hexagonal TiZrSnC in P-6m2 was studied in r2SCAN+SOC, where its E_f equals -0.8 eV/atom.
tetragonal Hf2Pd in I4/mcm was studied in PBEsol+DMFT, where its largest long-lived d-shell local moment in the paramagnetic state equals 0.006 μB, its largest instantaneous d-shell magnetic moment equals 0.830 μB and its quasiparticle mass enhancement equals 1.003.
Within PET-OMat-S (machine-learned potential), WIr4Al3 in P4/mmm is found to have a B0 of 252 GPa.
Within rVV10, Ga2AlB2P5 in R3m is found to have a theoretical bandgap energy of 0.7 eV.